Computed values

formula  case  theory  remark  result
H-terminated Si(110) (one H per surface Si atom)  etch step F2(g) → F (on a further H) + F (on the site's own Si), with the surface's Si-Si (the named bond) and Si-H parted, which frees HF, with the surface's Si-Si formed (the first reaction of F2 near the Si-Si back bond of (*Si)(*SiH)2SiF), 1.25 nm² slab model  r2SCAN+rVV10  its k-points omit Γ, so the gap may be too wide  computed E_gap (thin slab, incl. surface states, before reaction) 2.08 eV; computed thin-slab band gap including surface states with the products adsorbed 1.88 eV
bare Ge(111), with adatoms and rest atoms (2×2)  etch step PF3(g) → F (on 1 Ge) + PF2 (on 1 Ge) (PF3 breaking its P-F bond), 1.66 nm² slab model  r2SCAN+rVV10  its k-points omit Γ, so the gap may be too wide  computed E_gap (thin slab, incl. surface states, before reaction) 0.59 eV; computed thin-slab band gap including surface states at the transition state 0.48 eV; computed thin-slab band gap including surface states with the products adsorbed 0.52 eV
α-cristobalite SiO2(101) with a single-silanol surface concentration of 4.9 × 10¹⁴ cm⁻²  reaction O-AlH2(NMe3)* + NH3 → O-AlH(NH2)(NMe3)* + H2 (co-reactant's ligand exchange; following O-H* + AlH3(NMe3) → O-AlH2(NMe3)* + H2; the grafted Al is bonded to one O of the surface), lateral cell size 1.63 nm²  HSE06-D3(BJ)//r2SCAN+rVV10  -  computed energy gap of the unreacted thin slab including surface states 6.48 eV; top of the slab's occupied states referenced to vacuum before the step -7.30 eV; position of the initial slab's lowest empty electronic state relative to E_vac -0.82 eV; computed band gap of the thin slab at the transition state (surface states included) 5.62 eV; computed thin-slab band gap with surface states for the product surface after any gaseous product has desorbed 6.12 eV; position of the slab's highest filled level on the vacuum scale following the reaction and release of any volatile product -6.84 eV
amorphous Si3N4 terminated with 4.3 F atoms and 4.3 NH groups per nm²  etch step (*N)SiF3 + ClF3(g) → *N(ClF2) + SiF4(g) (ClF3 breaking the last Si-N back bond; once the site has reacted with 2 HF), four-coordinate Si site, Si-F = 1.57/1.58/1.58 Å and Si-N = 1.67 Å in the initial state, 1.67 Å bond dissociates, 1.16 nm² periodic cell  HSE06-D3(BJ)//r2SCAN+rVV10  its edge-sharing tetrahedra may be unusually reactive; one patch of a glass that a learned potential made; one site of one small amorphous model; the surface is metastable, as it has a lower form  computed E_LUMO − E_HOMO of the reacted thin slab (surface states counted, any gas product removed) 3.78 eV; highest occupied orbital energy ε_HOMO of the slab relative to E_vac (post-step, any volatile product removed) -7.09 eV; slab LUMO energy vs. vacuum after reaction, with any gas-phase product removed -3.30 eV